DFT results

* tetragonal V₂MoSi [P4₂/mmc]: PET-OMAD-S (machine-learned potential) formation energy from the elements -0.49 eV atom⁻¹
* monoclinic TiRhAu [C2/c]: DFT-PBEsol formation energy from the elements -0.56 eV atom⁻¹
* rhombohedral silver aluminum telluride [R3̄m]: DFT-r2SCAN formation energy from the elements -0.27 eV atom⁻¹
* trigonal ZrHfNbN₃ [P3m1]: revTPSS (remark: doubtful: it includes the strain energy of another functional's geometry) formation energy from the elements -1.57 eV atom⁻¹
* cubic NbW₂Mo [Fm3̄m]: RPA@r2SCAN formation energy from the elements -0.04 eV atom⁻¹
* LaH2I [R-3m]: HSE06+D3(BJ) formation energy from the elements -1.25 eV atom⁻¹
* Sr2GeSe4 [P21/m]: DFT-PBEsol formation energy from the elements -1.28 eV atom⁻¹
* Y2Pt2Ni [Immm]: BEEF-vdW formation energy from the elements -0.93 eV atom⁻¹
* trigonal Pb₃Hf₂SnO₉ [P3m1]: DFT-r2SCAN formation energy from the elements -2.38 eV atom⁻¹
* tetragonal Hf₅W [P4/mmm]: GAM formation energy from the elements 0.17 eV atom⁻¹
* monoclinic Mg₂Ge₂PBi₂As [C2]: MS2 (remark: doubtful: it includes the strain energy of another functional's geometry) formation energy from the elements -0.07 eV atom⁻¹
* W7Ag [C2/m]: DFT-HSE06 formation energy from the elements 0.35 eV atom⁻¹